Calculated properties

Calculations on the reaction H* + H* → H2(g) (recombinative desorption) at neighbouring atoms of two dimers in one row (Si-H and Si-H) on H-covered Si(001)-2×1, strained by +3.0% in its plane (A = 2.51 nm² per surface cell) with transition-state theory on r²SCAN+rVV10 (remark: this method missed its lab check on barriers) yield a log10 of the rate constant of crossing the barrier in s⁻¹ (400 °C) of -3.3, a log10 of the rate constant of crossing the barrier in s⁻¹ (600 °C) of 0.6, a log10 of the rate constant of crossing the barrier in s⁻¹ (800 °C) of 3.1 and a log10 of the rate constant of crossing the barrier in s⁻¹ (1000 °C) of 4.8.

Calculations on the reaction O-H* + AlCl3 → O-AlCl2* + HCl (first ligand exchange) on hydroxylated wurtzite ZnO(0001) surface with a bridging OH density of 5.6 nm⁻² (A = 1.08 nm² per surface cell) with transition-state theory on r²SCAN+rVV10 (remark: this method missed its lab check on barriers; the polar slab has an unscreened field) yield a log10 of the rate constant of crossing the barrier in s⁻¹ (from an intermediate, 100 °C) of -15.1, a log10 of the rate constant of crossing the barrier in s⁻¹ (from an intermediate, 200 °C) of -9.0, a log10 of the rate constant of crossing the barrier in s⁻¹ (from an intermediate, 300 °C) of -5.0 and a log10 of the rate constant of crossing the barrier in s⁻¹ (from an intermediate, 400 °C) of -2.1.

With transition-state theory on r²SCAN+rVV10, we obtain for the reaction SiH4(g) → SiH3* + H* (dissociative adsorption) at the two atoms of one dimer (bare Si and bare Si) on clean Si(001)-(2×1) with one Sn substituted at the closest like top-layer site that is not bonded to the reaction site (A = 2.36 nm² per surface cell) (remark: this method missed its lab check on barriers) a log10 of the rate constant of crossing the barrier in s⁻¹ (from the adsorbed state, 800 °C) of 10.9 and a log10 of the rate constant of crossing the barrier in s⁻¹ (from the adsorbed state, 1000 °C) of 11.0.

With transition-state theory on r²SCAN+rVV10, we obtain for the reaction H* + H* → H2(g) (recombinative desorption) at neighbouring atoms of two dimers in one row (Si-H and Si-H) on H/Si(001)-(2×1) with one subsurface Ge atom under the active site (A = 2.36 nm² per surface cell) (remark: this method missed its lab check on barriers) a log10 of the rate constant of crossing the barrier in s⁻¹ (400 °C) of -3.0, a log10 of the rate constant of crossing the barrier in s⁻¹ (600 °C) of 1.0, a log10 of the rate constant of crossing the barrier in s⁻¹ (800 °C) of 3.5 and a log10 of the rate constant of crossing the barrier in s⁻¹ (1000 °C) of 5.2.

Calculations on the reaction H* + H* → H2(g) (recombinative desorption) at neighbouring atoms of two dimers in one row (Si-H and Si-H) on H/Si(001)-(2×1) with one subsurface C atom under the active site (A = 2.36 nm² per surface cell) with transition-state theory on rev-vdW-DF2//r²SCAN+rVV10 (remark: r2SCAN+rVV10 missed its lab check on barriers) yield a log10 of the rate constant of crossing the barrier in s⁻¹ (400 °C) of -4.2, a log10 of the rate constant of crossing the barrier in s⁻¹ (600 °C) of -0.2, a log10 of the rate constant of crossing the barrier in s⁻¹ (800 °C) of 2.4 and a log10 of the rate constant of crossing the barrier in s⁻¹ (1000 °C) of 4.2.

With transition-state theory on RPBE//r²SCAN+rVV10, we obtain for the etch step (*Ge)2GeF2 + HF(g) + NH3(g) → (*Ge)GeF3 + *GeH + NH3(g) (HF breaking the Ge-Ge back bond, with NH3 as the proton's relay; once the site has reacted with 1 HF) on (111)-oriented germanium in which every top surface atom carries one H atom (simulation cell of 1.25 nm²) (remark: r2SCAN+rVV10 missed its lab check on barriers) a log10 of the rate constant of crossing the barrier in s⁻¹ (from the adsorbed state, 25 °C) of -16.6, a log10 of the rate constant of crossing the barrier in s⁻¹ (from the adsorbed state, 250 °C) of -4.5 and a log10 of the rate constant of crossing the barrier in s⁻¹ (from the adsorbed state, 600 °C) of 2.0.

With transition-state theory on r²SCAN+rVV10, we obtain for the etch step *OH + *OH → *O + H2O(g) (H2O forming from OH and a neighbouring OH; once the site has reacted with 2 HF) on clean (0001) facet of α-Al2O3 (surface area of 1.37 nm² per cell) (remark: not checked against measurements; the initial surface may have a lower form; the products lie above the transition state) a log10 of the rate constant of crossing the barrier in s⁻¹ (25 °C) of -12.1, a log10 of the rate constant of crossing the barrier in s⁻¹ (250 °C) of -1.0 and a log10 of the rate constant of crossing the barrier in s⁻¹ (600 °C) of 4.9.

Calculations on the reaction O-Mo(NMe2)3* + H2O → O-Mo(NMe2)2(OH)* + HNMe2 (co-reactant's ligand exchange; following O-H* + Mo(NMe2)4 → O-Mo(NMe2)3* + HNMe2; the grafted Mo is bonded to one O of the surface) on α-cristobalite SiO2(101) with 4.9 single silanols per nm² (1.63 nm² cell) with transition-state theory on rev-vdW-DF2//r²SCAN+rVV10 (remark: r2SCAN+rVV10 missed its lab check on barriers; a lower path may exist; the products lie above the transition state) yield a log10 of the rate constant of crossing the barrier in s⁻¹ (from the adsorbed state, 300 °C) of 9.5 and a log10 of the rate constant of crossing the barrier in s⁻¹ (from the adsorbed state, 400 °C) of 9.8.